{"formula": "GaAl4As5", "sg": "I-4", "xc": "MACE-MPA-0 (machine-learned potential)", "ΘD (elastic) [K]": 347.5}
{"formula": "rhombohedral Ga₅PAs₃Sb", "sg": "R3m, No. 160", "case": "uniaxially strained by +1.5% along [112̄0]", "xc": "DFT-PBEsol", "remark": "without LO-TO splitting", "top zone-centre optical mode [cm^-1]": 346}